Computed values

Within DFT-PBEsol, the band of the O-H stretch of OH bonded to two Zr (the lower in wavenumber of 2 such; one mode per cell) at the reacting site after the step O-H* + MoO2Cl2 → O-MoO2Cl* + HCl on hydroxylated monoclinic ZrO₂(-111) (bridging OH density 4.5 nm⁻²) (cell covering 1.3 square nanometres) (remark: the product may have lower forms) is found to have a mean bond length ⟨r⟩ of the stretching bonds of 0.975 Å.